DFT results

## BaAu2Sn2 (#139)
DFT-r2SCAN results
Sn 5p orbital occupancy per atom: 2.9
centre of gravity of the occupied Sn 5p states with respect to the Fermi energy: -3.02 eV